Computed values

With PBEsol ΔSCF on r2SCAN+rVV10 geometries, we obtain for a surface Co atom (bonded to 9 Co, and to Cl and Mo of the adsorbate; 0.1 Å above the adsorbate-free surface's top heavy atom; one of 2 alike) beside intact adsorbed MoOCl4 on clean Co(0001) (at a coverage of 1.19/nm²) (remark: its lab check passed, but had no case like this; at best metastable, as a reacted form is lower; about the mean of a spin-split line) a core-level Co 2p3/2 binding-energy shift (relative to the substrate's own line) of -0.23 eV.
With PBEsol ΔSCF on r2SCAN+rVV10 geometries, we obtain for a surface Co atom (bonded to 7 Si, and to Cl of the adsorbate; 0.4 Å below the adsorbate-free surface's top heavy atom) beside intact adsorbed MoOCl4 on clean Si-Co-Si trilayer-terminated CoSi2(111) (at a coverage of 0.91/nm²) (remark: its lab check passed, but had no case like this; partly dissociated, with a bond stretched by over 18%; at best metastable, as a reacted form is lower) a core-level Co 2p3/2 binding-energy shift (relative to the substrate's own line) of -0.25 eV.
With r2SCAN ΔSCF on r2SCAN+rVV10 geometries, we obtain for a Co atom (in C2CoO2; bonded to 2 C, and to 2 O of the surface) of the adsorbed product of the step O-H* + CoCp(CO)2 → O-Co(CO)2* + CpH on hydroxylated α-Al2O3(0001) surface with 15.3 bridging OH groups per nm² (at a coverage of 0.73/nm²) (remark: not checked against measurements; the product may have lower forms; less sure, as electrons probably drifted into a level that the hole pulls down; less sure for a transition metal in a compound) a core-level Co 2p3/2 binding-energy shift (relative to Co bonded to 7 C in gaseous CoCp(CO)2) of -1.57 eV and a final-state (screening) part of the Co 2p3/2 shift (relative to Co bonded to 7 C in gaseous CoCp(CO)2) of -0.76 eV.
Calculations on a Co atom (bonded to 7 C) of intact adsorbed CoCp(CO)2 on fluorinated monoclinic HfO2(-111), with 18.3 F per nm² (coverage 0.76 per nm²) with PBEsol ΔSCF on r2SCAN+rVV10 geometries (remark: not checked against measurements; the surface is metastable, as it has a lower form; a bond of the surface opens; less sure for a transition metal in a compound) yield a core-level Co 2p3/2 binding-energy shift (relative to Co bonded to 7 C in gaseous CoCp(CO)2) of 0.36 eV.